[r²SCAN+rVV10] a bilayer of α-In2Se3 (fourfold side up) on α-In2Se3 (fourfold side down) midway between AbBcA BaCcB and AbBcA CbAaC stacking, at +1% biaxial strain, sites lettered from the bottom, anions in capitals (remark: not checked against measurements): energy relative to AbBcA BaCcB stacking = 23.56 meV per unit cell, interlayer spacing between the facing atomic planes = 3.194 Å